DFT results

crystal & symmetry & method & remark & result \\
\hline
Hf2Ir2BiSb & Pm & r²SCAN shifted to the HSE06 gap & - & calculated absorption onset relative to the band gap 0.06 eV; E$_{onset}$ (direct absorption, α = 10/μm) 2.07 eV; direct-transition absorption coefficient α(589 nm) 10 per μm; theoretical maximum power conversion efficiency of a 0.5 μm thick solar cell from direct absorption 24.4 % \\
SrNi$_{2}$Ga$_{2}$ & P4/nmm & r2SCAN meta-GGA & - & Sr 4d contribution to N(E$_{F}$) in states per eV per Sr atom 0.40; Ni 3d contribution to N(E$_{F}$) in states per eV per Ni atom 0.64; Ga 4s contribution to N(E$_{F}$) in states per eV per Ga atom 0.061; Ga 4p contribution to N(E$_{F}$) in states per eV per Ga atom 0.48 \\
CaInSn$_{4}$ & Cmmm & r2SCAN meta-GGA & - & zz component of the Ca electric-field-gradient tensor in its principal axis system 0.62 ×10²¹ V/m²; η of the EFG at Ca 0.61; magnitude of the Ca quadrupole coupling constant 0.609 MHz; highest-frequency Ca NQR line 0.125 MHz; zz component of the In electric-field-gradient tensor in its principal axis system 7.20 ×10²¹ V/m²; η of the EFG at In 0.57 \\
SrInAlTe4 & P4/nbm & r²SCAN+rVV10 & - & electron occupation of the 5p subshell per tellurium atom 4.6; occupied Te 5p band centre relative to the VBM -1.77 eV \\
C$_{10}$H$_{8}$Cu$_{3}$I$_{3}$N$_{2}$S & P-1 & r²SCAN+rVV10 & - & E$_{f}$ -0.03 eV per atom \\
TiFeRhSn & F-43m & r2SCAN meta-GGA & - & calculated E$_{gap}$ 0.00 eV \\
Ag$_{4}$SF & P-1 & r2SCAN meta-GGA & - & elastic modulus c$_{44}$ 16.6 GPa; elastic modulus c$_{55}$ 14.6 GPa; elastic modulus c$_{66}$ 14.2 GPa; elastic modulus c$_{14}$ 1.4 GPa; elastic modulus c$_{15}$ -4.6 GPa; elastic modulus c$_{16}$ 1.1 GPa \\
Ca$_{2}$Zn$_{3}$InAl$_{4}$ & P-4m2 & r2SCAN meta-GGA & - & E$_{f}$ -0.30 eV per atom \\
Sr2Au2SbP & P-6m2 & r²SCAN+rVV10 & - & bare Drude plasma energy 1.67 eV; minimum unscreened ħω_p over polarizations 0.23 eV; lowest bulk plasmon energy 12.50 eV; opaque-surface solar absorptance α$_{sol}$ 60 %; luminous transmittance of a 10 nm thick film 23 %; hyperbolic bandwidth 0.00 eV \\
Ca2Ni4Sb3As & P-4m2 & HSE06 hybrid DFT & - & calculated E$_{gap}$ 0.00 eV \\
Fr$_{2}$K$_{3}$H$_{5}$ & C2/m & r²SCAN+rVV10 & - & conduction-band effective mass 0.49 m0 \\
RbCr$_{2}$F$_{12}$ & P1 & r²SCAN+U+rVV10 & - & electronic DOS at the Fermi energy 0.49 per eV per atom \\
NaLi$_{2}$SiF$_{8}$ & P2/m & r2SCAN meta-GGA & - & m$_{e}$* (11° from a*) 2.0 m0; effective mass m$_{n}$* for electrons 11° away from the c axis 14 m0 \\
K$_{3}$InF$_{4}$ & Pmn2$_{1}$ & r²SCAN shifted to the HSE06 gap & - & n$_{∞}$ 1.62; high-frequency dielectric constant 2.63; refractive index at 589 nm 1.67; long-wavelength Δn 0.021; birefringence (λ = 589 nm) 0.028; Abbe number (ν$_{d}$) 19 \\
WIr$_{5}$Ga$_{4}$ & P4/mmm & r2SCAN meta-GGA & - & ε$_{2}$^inter(0.5 eV) 64; ε$_{2}$^inter(0.75 eV) 57; ε$_{2}$^inter(1 eV) 35; ε$_{2}$^inter(1.25 eV) 25; ε$_{2}$^inter(1.5 eV) 21; ε$_{2}$^inter(2 eV) 16 \\
Ni$_{2}$Pt$_{3}$Au & P4/mmm & r2SCAN meta-GGA & metallic, and in good metals electrons carry most of the heat & B/G 3.27; longitudinal sound velocity 4.20 km s⁻¹; transverse sound velocity 1.96 km s⁻¹; average sound velocity 2.21 km s⁻¹; θ$_{D}$ 271 K; minimal lattice thermal conductivity (k$_{min}$) 0.77 W/(m K) \\